DFT results

Compound	Symmetry	System	Method	Remark	top zone-centre optical mode [1/cm]
WNbS2Se2	P-6m2	on the lattice of WVS2Se2	HSE06+D3(BJ)	without LO-TO splitting	452